With DFT-PBEsol, we obtain for random vacancies on the Al sublattice of CoAl [Pm-3m] (6% of Al sites or 2.8 defects per 100 total sites, initial magnetic moments parallel) a typical Al–Al nearest-neighbor distance of 2.79 Å, a typical interatomic distance from aluminum to the closest cobalt atom of 2.42 Å and a typical Co–Co nearest-neighbor distance of 2.79 Å.